MnF3 (space group C2/c) (at 300 K) was studied in r2SCAN+U, where its force from third-order IFCs as % of that from second-order IFCs at classical thermal displacements equals 20, its % of heat-carrying phonon scattering from 4ph processes equals 11 and its coherences' conductivity κC as a percentage of total lattice thermal conductivity equals 9.

Y₃IrO₆ (space group R3̄, rhombohedral) (temperature: 300 K) was studied in DFT-r2SCAN, where its force from third-order IFCs as % of that from second-order IFCs at classical thermal displacements equals 16, its % of heat-carrying phonon scattering from 4ph processes equals 4 and its coherences' conductivity κC as a percentage of total lattice thermal conductivity equals 5.